Task: estimate the r²SCAN result for B1 Ga3 N4 (Cm, monoclinic).
Answer: energy of formation -0.56 eV/atom

Q: What does r²SCAN give for Ba1 Cu2 O4 (I4₁/a, tetragonal)?
A: The mean surface energy of the equilibrium shape is 0.92 J/m², the share of the equilibrium shape on its main form of face is 31 %, the flatness of the equilibrium shape is 1.53, the elongation of the equilibrium shape is 1, the sphericity of the equilibrium shape is 0.91 and the formation energy of a 5 nm particle is -1.303 eV per atom.

Q: What does r²SCAN give for TiNb4S4 (C2/m)?
A: The energy of formation is -1.12 eV/atom.

Q: What does r²SCAN give for S1 Te4 Y4 (I4/m, tetragonal)?
A: The density is 5.50 g/cm³, the cohesive energy is 4.93 eV/atom and the states at Fermi level is 0.515 per eV per atom.

Q: What does r²SCAN give for F6 Ir1 Ru1 (R-3, rhombohedral)?
A: The energy of formation is -1.70 eV/atom.

Q: What does r²SCAN give for ordered Mg₀.₆₂₅Zn₀.₃₇₅O (I4/mmm, tetragonal)?
A: The density is 4.89 g/cm³, the energy above competing phases is 35 meV/atom and the cohesive energy is 4.67 eV/atom.

Task: estimate the r²SCAN result for a (10-12) slab of B6 Ba17 Hg1 O18 Sb6 (P31m, trigonal) (remark: may be polar).
Answer: surface energy 0.67 J/m2

Task: estimate the r²SCAN result for Al1 F6 Nd1 (R-3, rhombohedral).
Answer: density 5.44 g/cm³

Task: estimate the r²SCAN result for Cd1 O3 Rh1 (R-3, rhombohedral).
Answer: energy of formation -1.00 eV/atom

Task: estimate the r²SCAN result for ordered TiGe₁.₅Si₀.₅ (Pmma, orthorhombic).
Answer: energy of formation -0.43 eV/atom

Q: What does r2SCAN+rVV10 give for I1 La1 Te1 (Pnma, orthorhombic)?
A: The density is 5.64 g/cm³, the energy above competing phases is 32 meV/atom and the cohesive energy is 4.53 eV/atom.

Task: estimate the BEEF-vdW result for a H interstitial defect (Hᵢ) in Al2 Au2 In1 Sn1 (P-4m2, tetragonal).
Answer: change of the cell's net moment with one H atom added 0.00 μB

Q: What does r²SCAN give for Ba3 Bi2 O6 (I4/mmm, tetragonal)?
A: The volume is 19.3 Å³/atom.

Q: What does r²SCAN give for chrome carbide (Fddd, orthorhombic)?
A: The density is 6.10 g/cm³, the energy above competing phases is 69 meV/atom, the cohesive energy is 5.07 eV/atom and the states at Fermi level is 0.45 per eV per atom.
When Cr3C2 (Pnma) is measured, the density is 6.7 g/cm³ (298 K) and the cohesive energy is 5.59 eV per atom (from measured formation heat and elemental cohesive energies).

Task: estimate the r2SCAN+rVV10 result for Cl6 Cu2 Re1 (P321, trigonal).
Answer: largest atomic moment 1.72 μB, magnetisation 0.00 T and lead of parallel spins over the best other order -22 meV per magnetic atom

Q: What does r2SCAN+rVV10 give for a (0001) slab of hexagonal close-packed xenon?
A: The surface energy is 0.09 J/m2.